compound  symmetry  case  theory  remark  result
tetragonal Ni9Pt2Co  P4/mmm  -  PBEsol  -  mean atomic volume 11.2 Å3/atom
orthorhombic Rh2Cu2WNb  Imm2  -  HSE06  -  electronic density of states near the Fermi level (within about 0.2 eV) 0.765 states/eV per atom
In3Al2P3As2  R3m  at 1 GPa  r2SCAN  -  electron band mass 0.11 m_0
tetragonal RhFe2Cr  I4/mmm  -  LDA  doubtful: it includes the strain energy of another functional's geometry  E_f 0.01 eV/atom